Calculated properties

HSE06 hybrid DFT gives Mg on Si's site next to Si on C's site in 4H-SiC (P63mc) (on the quasi-cubic site of C and the quasi-cubic site of Si, net spin 1 μB at charge -1 and 0 μB at charge -2) (remark: the pair isn't bound at some charges) a mass-weighted displacement ΔQ between the charge states (-1/-2) of 0.80 amu^½ Å and a largest displacement of an atom between the charge states (-1/-2) of 0.06 Å.

HSE06 hybrid DFT predicts that interstitial H near the interface of pseudomorphic Ge on Si(001) (6.8 Å into the Si from interface 1, bonded to 2 Si at charge +1, bonded to 1 Si at charge -1) (remark: one site in one model; one charge is only metastable; this method missed its lab check; includes rebonding) has a mass-weighted displacement ΔQ between the charge states (+1/-1) of 5.0 amu^½ Å.

HISS predicts that substitutional Hf on the Mg site in magnesia (MgO) (net spin 0 μB at charge +2 and 1 μB at charge +1) has a mass-weighted displacement ΔQ between the charge states (+2/+1) of 1.13 amu^½ Å and a largest displacement of an atom between the charge states (+2/+1) of 0.11 Å.

r2SCAN meta-GGA gives substitutional Sr on the Hf site next to an O-site vacancy in m-hafnia (on the O site with 3 Hf neighbours at a mean 2.08 Å, net spin 0 μB at charge 0 and 1 μB at charge -1) a mass-weighted displacement ΔQ between the charge states (0/-1) of 3.54 amu^½ Å and a largest displacement of an atom between the charge states (0/-1) of 0.33 Å.

HSE06+D3(BJ) predicts that an interstitial O atom close to the interface of amorphous HfO₂ with single-layer WS₂ (3.7 Å into the amorphous HfO2 from interface 2, bonded to 2 Hf at charge 0, bonded to 4 Hf at charge -2) (remark: one site in one model; includes a wider rearrangement of the stack; the defect moves or rebonds away from this site; its depth differs with its charge; this method missed its lab check; includes rebonding) has a mass-weighted displacement ΔQ between the charge states (0/-2) of 25.6 amu^½ Å.

HSE06 hybrid DFT gives O on As's site next to a vacancy of Ga in zinc-blende GaAs (F-43m) (net spin 2 μB at charge 0 and 1 μB at charge -1) a mass-weighted displacement ΔQ between the charge states (0/-1) of 3.55 amu^½ Å and a largest displacement of an atom between the charge states (0/-1) of 0.20 Å.

r2SCAN meta-GGA predicts that Si on Hf's site in HfZrO4 (Pc) (net spin 1 μB at charge +1 and 0 μB at charge 0) (remark: it has rearranged away from the named sites) has a mass-weighted displacement ΔQ between the charge states (+1/0) of 3.26 amu^½ Å and a largest displacement of an atom between the charge states (+1/0) of 0.32 Å.

HSE06 hybrid DFT predicts that P on O's site in wurtzite ZnO (P63mc) (net spin 0 μB at charge +3 and 1 μB at charge +2, in a metastable form at charge +3) (remark: the same atoms are lower as another defect; it has rearranged away from the named sites; one charge is never the lowest (negative U)) has a mass-weighted displacement ΔQ between the charge states (+3/+2) of 17.58 amu^½ Å and a largest displacement of an atom between the charge states (+3/+2) of 1.76 Å.